GGA-PBEsol gives Ti5Cd2C3 (R-3m, No. 166) a room-temperature resistivity of 18.3 μΩ-cm.

r²SCAN gives BaWRe2N6 (Amm2, No. 38) a room-temperature resistivity of 142.2 μΩ-cm.

r²SCAN predicts that Hf2Nb9Tc (Pmm2, No. 25) has a room-temperature resistivity of 48.7 μΩ-cm.

GGA-PBEsol predicts that KBi2 (Fd-3m) has a room-temperature resistivity of 26.9 μΩ-cm.

r²SCAN predicts that Li3Pd2 (R-3m, No. 166) has a room-temperature resistivity of 9.2 μΩ-cm.

r²SCAN predicts that lanthanum platinum borocarbide (I4/mmm, No. 139) has a room-temperature resistivity of 32.3 μΩ-cm.

r²SCAN gives MgZr3N4 (P63/mmc, No. 194) a room-temperature resistivity of 71.5 μΩ-cm.

r²SCAN gives DyGaTe (P-3m1, No. 164) a room-temperature resistivity of 97.1 μΩ-cm.

r²SCAN gives ScZr2N3 (Immm, No. 71) a room-temperature resistivity of 13.0 μΩ-cm.

r²SCAN predicts that thorium tetraboride (P4/mbm, No. 127) has a room-temperature resistivity of 9.8 μΩ-cm.

r²SCAN predicts that Ca2Cu9Au (Immm, No. 71) has a room-temperature resistivity of 6.7 μΩ-cm.

r²SCAN gives D1a WNi4 a room-temperature resistivity of 26.4 μΩ-cm.

r²SCAN gives Na4Ca2N (P-3m1, No. 164) a room-temperature resistivity of 5.4 μΩ-cm.

r²SCAN predicts that KCu3AuTe2 (P4/nmm) has a room-temperature resistivity of 47.7 μΩ-cm.

r²SCAN gives Cu3SiS4 (I-42m, No. 121) a room-temperature resistivity of 58.9 μΩ-cm.

GGA-PBEsol gives Cu6AlSi (Pmm2, No. 25) a room-temperature resistivity of 6.0 μΩ-cm.

r²SCAN gives LiInGa2 (P4/mmm) a room-temperature resistivity of 10.4 μΩ-cm.

r²SCAN predicts that NdB2C2 (P4/mbm, No. 127) has a room-temperature resistivity of 16.1 μΩ-cm.

r²SCAN gives Zr4B6S (P-6m2, No. 187) a room-temperature resistivity of 10.0 μΩ-cm.

r²SCAN predicts that AgZn7Al4 (P-3m1, No. 164) has a room-temperature resistivity of 8.0 μΩ-cm.

r²SCAN predicts that DyCuZnAl2 (I4mm) has a room-temperature resistivity of 10.1 μΩ-cm.

r²SCAN predicts that Hf2B2C (R-3m, No. 166) has a room-temperature resistivity of 7.4 μΩ-cm.

r²SCAN gives AcNiGe2Si (I4mm, No. 107) a room-temperature resistivity of 13.2 μΩ-cm.

r²SCAN predicts that LuGa2Al (Cmcm) has a room-temperature resistivity of 18.2 μΩ-cm.

r²SCAN predicts that half-Heusler LiAuSb has a room-temperature resistivity of 12.5 μΩ-cm.

r²SCAN predicts that SrCu8Au4Zn (I4/mcm, No. 140) has a room-temperature resistivity of 9.8 μΩ-cm.

r²SCAN gives NaPtGa2Al4 (P4/mmm, No. 123) a room-temperature resistivity of 12.0 μΩ-cm.

GGA-PBEsol gives Sc3SiSe2 (Immm, No. 71) a room-temperature resistivity of 18.8 μΩ-cm.

GGA-PBEsol predicts that ScCuAl4 (P4/mmm, No. 123) has a room-temperature resistivity of 10.7 μΩ-cm.

r²SCAN predicts that NiBe4Zn (F-43m, No. 216) has a room-temperature resistivity of 10.5 μΩ-cm.

r²SCAN predicts that Li2PdH2 (I4/mmm, No. 139) has a room-temperature resistivity of 10.8 μΩ-cm.

r²SCAN predicts that LaV2B6 (Immm) has a room-temperature resistivity of 18.0 μΩ-cm.